DFT results

Cs3Mn4Te6 in F222 / PBE / max. atomic moment: 4.00 μB / volume magnetization μ0M: 0.22 T / magnitude of the spin polarization at the Fermi level: 100 % / magnetic energy difference ΔE = E_other − EFM (lowest-energy other order): -200 meV per magnetic atom
rhombohedral Br3CsGe / rev-vdW-DF2 / E_form: -1.16 eV per atom